Computed values

Calculations on Pd in place of one Si atom in the top plane of the Si-terminated IrSi(011) surface (axes b < a < c) with rev-vdW-DF2 yield a height of Pd above the clean surface's top atoms of 0.46 Å, a displacement of Pd from the lattice site of 0.50 Å, a distance from Pd to the nearest Si of 2.59 Å, a distance from Pd to the nearest Ir of 2.64 Å, a Bader charge of Pd of -0.08 e and a largest displacement of a host atom of 0.28 Å.